At the HSE06@PBE level, ordered Cd$_{0.5}$Hg$_{0.5}$S (100) (Pmn2$_1$) (4.2 Å thin film) shows a conduction band minimum below the vacuum level of 3.80 eV. At the PBEsol level, the Co$_\text{Fe}$ defect in sodium ferrite (NaFeO$_2$) (C2/m) (1 out of 8) (remark: doubtful: the moment doesn't fit the electron count, so bands are partly filled on this k-mesh) shows a net spin magnetic moment per cell of 4.558 μ_B and a maximum local spin moment of 3.715 μ_B.